Calculated properties

Q: What does r2SCAN meta-GGA give for Gd2SiO4Te [Pbcm, no. 57]?
A: The E_form is -3.13 eV/atom.

Task: estimate the HSE06 hybrid DFT result for thortveitite-type scandium pyrogermanate [C2/m, no. 12].
Answer: E_form -2.66 eV/atom

Q: What does r2SCAN+rVV10 give for TlVF3 [Pm-3m, no. 221]?
A: The E_form is -2.65 eV/atom.

Q: What does r2SCAN+rVV10 give for CsAuBiAs [C2221, no. 20]?
A: The E_form is -0.32 eV/atom.